Computed values

Formula; Symmetry; Case; Functional; Remark; Density of states within about 0.4 eV of the Fermi level [states/eV per atom]
Ni3PtGeSi3; R3, #146; antimony incorporated on the germanium sublattice (SbGe), 1 of 4 replaced; AM05; doubtful: the average over energy may be far from the value at the Fermi level itself, and can even change the other way; 0.330